DFT results

PBE run on Ga3AsBi2 [Imm2], (0 1 0) slab, film thickness 6.5 Å (remark: doubtful) finished: density of states within about 0.2 eV of the Fermi energy = 0.128 states/eV per atom
PBE run on Ni2Mo2W [C2/m] finished: density of states within about 0.2 eV of the Fermi energy = 0.686 states/eV per atom
PBE run on Al6Co, thin film exposing the (001) face, about 13 Å thick, with copper in place of the outermost aluminum finished: density of states within about 0.2 eV of the Fermi energy = 0.416 states/eV per atom
LDA run on LiIrGa2 [Fm-3m], (110) surface, 6.4 Å film finished: density of states within about 0.2 eV of the Fermi energy = 0.361 states/eV per atom
PBEsol run on VTa2C3 [Immm] finished: density of states within about 0.2 eV of the Fermi energy = 0.426 states/eV per atom, G_VRH = 215.7 GPa, VRH Young's modulus = 531.4 GPa
PBE run on TiAl3-type Pd3Ta, (1 0 0) slab, film thickness 5.9 Å finished: density of states within about 0.2 eV of the Fermi energy = 0.822 states/eV per atom
PW91 run on AuCu3-type YSn3 [Pm-3m] (remark: doubtful) finished: density of states within about 0.2 eV of the Fermi energy = 0.482 states/eV per atom
r2SCAN run on NbSiC2 [P63mc], (10-10) slab, film thickness 8.2 Å finished: density of states within about 0.2 eV of the Fermi energy = 0.216 states/eV per atom
PBEsol run on CoFe [R-3m] (remark: doubtful) finished: density of states within about 0.2 eV of the Fermi energy = 1.101 states/eV per atom, electron spin polarization in an energy window around EF = -57.50 %
PBEsol run on Zr4CN [Cmmm], (0 1 0) slab, film thickness 7.7 Å finished: density of states within about 0.2 eV of the Fermi energy = 0.845 states/eV per atom
PBEsol run on Fe, thin film exposing the (111) face, thickness ≈ 7 Å finished: density of states within about 0.2 eV of the Fermi energy = 1.312 states/eV per atom, electron spin polarization in an energy window around EF = 10.52 %, maximum local spin moment = 2.725 μ_B
PBE run on PtRu3 [Pm-3m] finished: density of states within about 0.2 eV of the Fermi energy = 0.990 states/eV per atom, mean magnitude of the group velocity on the Fermi surface = 6.143 10⁵ m/s
PBEsol run on CsMn2P2 [I4/mmm], (101) surface, 3.6 Å film (remark: doubtful) finished: density of states within about 0.2 eV of the Fermi energy = 0.356 states/eV per atom, electron spin polarization in an energy window around EF = -42.46 %
PBEsol run on RuWO4 [Cmmm] finished: density of states within about 0.2 eV of the Fermi energy = 0.461 states/eV per atom
LDA run on Co [Fm-3m], (001) surface, 15.6 Å film finished: density of states within about 0.2 eV of the Fermi energy = 1.254 states/eV per atom, electron spin polarization in an energy window around EF = -68.53 %, maximum local spin moment = 1.780 μ_B
optB88-vdW run on 1T-CrTe2 finished: density of states within about 0.2 eV of the Fermi energy = 0.491 states/eV per atom, mean magnitude of the group velocity on the Fermi surface = 5.385 10⁵ m/s, electron spin polarization in an energy window around EF = 44.52 %, maximum local spin moment = 2.917 μ_B